First-principles data

* Tl₂SiF₆ (space group Fm3̄m, No. 225), -3% biaxial strain in the (111) plane, other dimensions held: GGA-PBEsol energy relative to the unstrained cell 5.986 meV/atom, mean in-plane stress, positive in tension -1.921 GPa